Simulation summary

Within hybrid DFT (HSE06), antimony incorporated on the tellurium sublattice (site 2 of 2) in Cd5STe4 in Cm (on 1 of 12 sublattice sites) is found to have a computed widest gap near the Fermi level of 1.088 eV and a computed gap between filled and empty levels of 0.000 eV. A (010) slab of Pt6Cu5Al in Cmmm (t_film = 17.6 Å) was studied in DFT-LDA, where its work function equals 5.42 eV. BaSiF6 in Fm-3m was studied in DFT (PBEsol), where its Poisson's ratio (Hill average) equals 0.342. A (100) slab of TaRh2Ni in I4/mmm (t_film = 5.8 Å) was studied in DFT (r2SCAN), where its surface energy equals 2.63 J/m². Within DFT (PBEsol), cadmium incorporated on the zinc sublattice in Ir3ZnGa2 in P4/mmm (on 1 of 4 sublattice sites) is found to have a substitution energy of 1.16 eV. Within HSEsol, a (001) slab of TiIn in Pmma (t_film = 10.2 Å) is found to have a computed band gap of 0.00 eV. The (100) surface of SrMnSi in P4/nmm (3.9 Å film) was studied in DFT-LDA, where its work function equals 3.66 eV. Within hybrid DFT (HSE06), hafnium incorporated on the zirconium sublattice in ZrIr5P in P4/mmm (on 1 of 4 sublattice sites) is found to have a density of states within about 0.4 eV of the Fermi level of 0.353 states/eV per atom.